BiSc$_4$AsTe$_2$ (P2/m, #10)
functional: DFT-r2SCAN
electric field gradient V$_{zz}$ at Bi: -1.70 ×10²¹ V/m²
asymmetry parameter η of the Bi EFG tensor: 0.34
magnitude of e²qQ/h at the Bi site: 17.3 MHz
highest Bi NQR frequency: 2.86 MHz
electric field gradient V$_{zz}$ at As: -0.77 ×10²¹ V/m²
asymmetry parameter η of the As EFG tensor: 0.16

ZnRhGd (Pnma, #62)
functional: DFT-r2SCAN
electric field gradient V$_{zz}$ at Zn: -2.19 ×10²¹ V/m²
asymmetry parameter η of the Zn EFG tensor: 0.40
magnitude of e²qQ/h at the Zn site: 6.46 MHz
highest Zn NQR frequency: 1.88 MHz